First-principles data

Q: What does r2SCAN+rVV10 give for the hexagonal Y5Ge3(10-10)/orthorhombic AlInN2(110) [wurtzite (10-10)] interface (remark: this method failed a lab check: work of separation)?
A: The ideal work of separation is 2.56 J m⁻².

Q: What does r2SCAN+rVV10 give for the cubic LaSe(100)/orthorhombic Ca2Sn(100) interface (remark: this method failed a lab check: work of separation)?
A: The ideal work of separation is 0.82 J m⁻².